NiCuAl (Cmcm), (010) surface, 11.7 Å film
functional: DFT (r2SCAN)
mean distance to the nearest neighbour: 2.459 Å
distance between the film's outermost nuclei: 9.974 Å
shortest distance between two atoms: 2.446 Å

AgCu9 (C2/m), (100) surface, 16.2 Å film
functional: DFT (r2SCAN)
mean distance to the nearest neighbour: 2.487 Å
distance between the film's outermost nuclei: 15.28 Å
shortest distance between two atoms: 2.409 Å

Y₅TeSe₅ (C2/m), (100) facet, 12.2 Å film
functional: DFT (r2SCAN)
mean distance to the nearest neighbour: 2.808 Å
distance between the film's outermost nuclei: 10.57 Å
shortest distance between two atoms: 2.732 Å

VRu3 (P63/mmc), (0001) surface, 8.4 Å film
functional: DFT (r2SCAN)
mean distance to the nearest neighbour: 2.449 Å
distance between the film's outermost nuclei: 6.274 Å
shortest distance between two atoms: 2.437 Å

PtSeTe (P-3m1), sheet, 2 layers
functional: rev-vdW-DF2
mean distance to the nearest neighbour: 2.621 Å
height between the outermost atoms: 18.33 Å
mean spacing of the layers: 10.28 Å

ErOs2Si2 (I4/mmm), (100) surface, 4.1 Å film
functional: DFT (PBEsol)
mean distance to the nearest neighbour: 2.518 Å
distance between the film's outermost nuclei: 2.798 Å
shortest distance between two atoms: 2.437 Å

ErFe₂Si₂ (I4/mmm), (100) facet, 5.8 Å film
functional: DFT (PBEsol)
mean distance to the nearest neighbour: 2.357 Å
distance between the film's outermost nuclei: 4.112 Å
shortest distance between two atoms: 2.167 Å

Au6Sn2Bi (C2/c), (001) surface, 3.5 Å film
functional: DFT (r2SCAN)
mean distance to the nearest neighbour: 2.664 Å
distance between the film's outermost nuclei: 2.278 Å
shortest distance between two atoms: 2.631 Å

LiSn₃BiTe₅, (11-20) film, about 9 Å thick (on the ordered crystal's own axes), with Pb for the outermost Sn
functional: DFT (PBEsol)
mean distance to the nearest neighbour: 2.906 Å
height between the outermost atoms: 7.032 Å
distance from a replaced site to the nearest atom of the rest of the film: 2.997 Å

AuBi, (001) film, about 12 Å thick, with Cu for the outermost Au
functional: DFT (PBEsol)
mean distance to the nearest neighbour: 2.653 Å
height between the outermost atoms: 8.757 Å
distance from a replaced site to the nearest atom of the rest of the film: 2.662 Å

ordered Mg₀.₅Zn₀.₅Ag (Fm3̄m), (110) facet, 6.8 Å film
functional: DFT (r2SCAN)
mean distance to the nearest neighbour: 2.751 Å
distance between the film's outermost nuclei: 5.023 Å
shortest distance between two atoms: 2.711 Å

LaRhP (P6₃/mmc), (112̄0) facet, 8.2 Å film
functional: DFT (r2SCAN)
mean distance to the nearest neighbour: 2.550 Å
distance between the film's outermost nuclei: 6.217 Å
shortest distance between two atoms: 2.281 Å

NiCuTe (P4/nmm), (001) surface, 11.5 Å film
functional: DFT (r2SCAN)
mean distance to the nearest neighbour: 2.528 Å
distance between the film's outermost nuclei: 9.175 Å
shortest distance between two atoms: 2.468 Å

TlFeBr₃ (Pnma), (010) facet, 5.7 Å film
functional: DFT (PBEsol)
mean distance to the nearest neighbour: 2.566 Å
distance between the film's outermost nuclei: 5.655 Å
shortest distance between two atoms: 2.343 Å

Cd₅S₃SeTe (Imm2), (010) facet, 4.3 Å film
functional: hybrid DFT (HSE06)
mean distance to the nearest neighbour: 2.502 Å
distance between the film's outermost nuclei: 6.652 Å
shortest distance between two atoms: 2.448 Å

MgPdGa, (10-10) film, about 8 Å thick (on the ordered crystal's own axes), with In for the outermost Ga
functional: DFT (PBEsol)
mean distance to the nearest neighbour: 2.620 Å
height between the outermost atoms: 7.216 Å
distance from a replaced site to the nearest atom of the rest of the film: 2.724 Å

Sr₂NiGe (R3m), (112̄0) facet, 8.4 Å film
functional: DFT (r2SCAN)
mean distance to the nearest neighbour: 2.681 Å
distance between the film's outermost nuclei: 6.389 Å
shortest distance between two atoms: 2.311 Å

MnFe₂Ni₃ (Amm2), (010) facet, 5.2 Å film
functional: DFT (PBEsol)
mean distance to the nearest neighbour: 2.425 Å
distance between the film's outermost nuclei: 3.812 Å
shortest distance between two atoms: 2.366 Å

SrCaAg2 (P4/mmm), (110) surface, 8.0 Å film
functional: DFT (r2SCAN)
mean distance to the nearest neighbour: 3.134 Å
distance between the film's outermost nuclei: 5.655 Å
shortest distance between two atoms: 3.001 Å

Pd₂Au₂Bi (P4/mbm), (100) facet, 10.8 Å film
functional: DFT (r2SCAN)
mean distance to the nearest neighbour: 2.729 Å
distance between the film's outermost nuclei: 9.001 Å
shortest distance between two atoms: 2.714 Å

Hf₂ZnSi, (010) film, about 9 Å thick (on the ordered crystal's own axes), with Cd for the outermost Zn
functional: DFT (PBEsol)
mean distance to the nearest neighbour: 2.594 Å
height between the outermost atoms: 8.543 Å
distance from a replaced site to the nearest atom of the rest of the film: 2.814 Å

IrIn₃ (Cmcm), (001) facet, 8.7 Å film
functional: DFT (r2SCAN)
mean distance to the nearest neighbour: 2.748 Å
distance between the film's outermost nuclei: 7.664 Å
shortest distance between two atoms: 2.723 Å

La₃Bi₇, (010) film, about 13 Å thick, with Sb for the outermost Bi
functional: DFT (PBEsol)
mean distance to the nearest neighbour: 3.361 Å
height between the outermost atoms: 10.26 Å
distance from a replaced site to the nearest atom of the rest of the film: 3.432 Å

SrRuSi2, (010) film, about 8 Å thick (on the ordered crystal's own axes), with Co for the outermost Ru
functional: DFT (PBEsol)
mean distance to the nearest neighbour: 2.479 Å
height between the outermost atoms: 6.582 Å
distance from a replaced site to the nearest atom of the rest of the film: 2.196 Å